crystal	symmetry	system	theory	remark	result	measured
monoclinic BiBa2SbO6	-	(010) surface plane, 6.0 Å slab	BEEF-vdW	doubtful: it includes the strain energy of another functional's geometry	surface energy 0.8 J/m²	-
potassium hafnium fluoride	P-62m	-	DD-PBE0	-	calculated band gap 12.2 eV	-
zirconium monosulfide	P4/nmm	(100) surface plane, 16.1 Å slab	HSE03	-	calculated band gap 0.0 eV	bulk ZrS (NaCl type, Fm-3m): band gap 0 eV (a metal, no gap)
ZnMg3Ba4Ge4	Imm2	-	r2SCAN+D3(BJ)-ATM	doubtful: it includes the strain energy of another functional's geometry	energy of formation -0.6 eV per atom	-
CuFe4Hf5	P4/mmm	-	r2SCAN	-	density of states within about 0.2 eV of the Fermi level 0.347 states/eV per atom	-
Zr5C4N	Immm	-	r2SCAN	-	lattice constant a 3.317 Å; lattice constant b 4.681 Å; lattice constant c 16.59 Å; density 6.681 g/cm³; mean distance to the nearest neighbour 2.325 Å; shortest distance between two atoms 2.309 Å	-
AgMg3Sr4	-	(110) thin film, ~11 Å thick, indexed on the ordered crystal's axes	HSE06	-	calculated band gap 0.0 eV	-
InCuPdRh	F-43m	-	PET-OMat-S (machine-learned potential)	-	energy of formation -0.3 eV per atom	-
Bi2O2BrI	P4mm	two-dimensional (2D) nanosheet, 2 layers thick	PBEsol+D3(BJ)	-	mean electron mass 0.22 electron masses	-
Ag4BaAs2	P4_2/mnm	point defect Si_As, substitution level 1/8	r2SCAN+SOC	-	density of states within about 0.4 eV of the Fermi level 0.244 states/eV per atom	-
Sc6Sn2O	P-3m1	-	PBEsol	-	elastic constant C33 161.2 GPa; elastic constant C44 54.80 GPa; Poisson's ratio (Hill average) 0.248; longitudinal speed of sound in a polycrystal 5.623 km/s; transverse speed of sound in a polycrystal 3.256 km/s; elastic Debye temperature 401.8 K	-
Al3Ga5N7P	P3m1	point defect Fe_Ga (site 2 of 5), doped with 6.67% iron	SOGGA11	doubtful: the moment doesn't fit the electron count, so bands are partly filled on this k-mesh	calculated gap between filled and empty levels 0.000 eV	-
TaW2MoGe8	Pm	neutral Ge vacancy (site 2 of 8), 24-atom cell	PBEsol	-	density of states within about 0.4 eV of the Fermi level 0.390 states/eV per atom	-
V4N2PAs	P-6m2	-	HSEsol	-	density of states within about 0.4 eV of the Fermi level 0.481 states/eV per atom	-
Cu2YLa	P4/mmm	point defect Va_Y (q = 0), 32-atom host supercell, chemical potentials taken from the elemental phases	r2SCAN	-	defect formation energy 2.0 eV	-
AgLaSrSTe2	Cmcm	-	BEEF-vdW	-	mean electron mass 0.69 electron masses	-
In2CuMnS4	I-42m	Zn substituting for In, 1 in 8	r2SCAN+rVV10	-	largest spin moment on one atom 4.232 μB	-
Pd3BaGe	Imma	point defect As_Ge, substitution level 1/6	rev-vdW-DF2	-	density of states within about 0.4 eV of the Fermi level 0.413 states/eV per atom	-
silicon monophosphide	-	two-dimensional (2D) nanosheet	HSE06	-	ionization potential 6.4 eV	-
Al5Ga4Zn	P2/m	(110) surface plane, 4.1 Å slab	HSEsol	-	calculated band gap 0.0 eV	-
Pb4SnSSe4	C2/m	(010) surface, 4.3 Å film	HISS	-	calculated band gap 2.1 eV	-
HfSeH2	R3m	-	WC	-	volume 12 Å³ per atom	-
AlMnSi	P4/nmm	(100) surface plane, 9.5 Å slab	HSE06	-	net moment 1.0 μB per atom	-
quicksilver	P6_3/mmc	point defect Cd_Hg (site 1 of 2), doped with 6.25% cadmium	r2SCAN	-	calculated gap between filled and empty levels 0.000 eV	-
Au3Pd4Ta2	C2/m	(100) surface plane, 8.4 Å slab	r2SCAN	-	surface energy 2.3 J/m²	-
BaSrCu2O8	P1	-	r2SCAN	-	calculated band gap 0.9 eV	-
FeTeO3F	P2_1/c	(001) surface plane, 18.5 Å slab	HSE06	not the ground state	mean distance to the nearest neighbour 1.890 Å; distance between the film's outermost nuclei 16.91 Å; shortest distance between two atoms 1.851 Å	-
Cu2KRbH4	F-43m	-	LDA	doubtful: the cell's symmetry or starting geometry may have kept it from a lower structure	shear modulus (Hill average) 28.33 GPa; Young's modulus (Hill average) 72.31 GPa	-
Ni8PtCo2	C2/m	(100) surface plane, 6.1 Å slab	r2SCAN	-	density of states within about 0.2 eV of the Fermi level 1.055 states/eV per atom; spin polarisation near the Fermi level -68.92 %; largest spin moment on one atom 2.205 μB	-
MnB2SnO6	R-3	-	r2SCAN	-	lattice constant a 4.777 Å; lattice constant c 15.31 Å	a = 4.787, c = 15.3 Å (tusionite, dolomite type)
Bi3Se3O	P6_3/m	(0001) surface plane, 9.0 Å slab	HSE06	-	work function 4.1 eV	-
HfTiPt2Se8	-	Nb substituting for Pt (site 1 of 2) in a sheet, 1 in 4	AM05	-	net spin moment of the cell 0.969 μB; largest spin moment on one atom 0.358 μB	-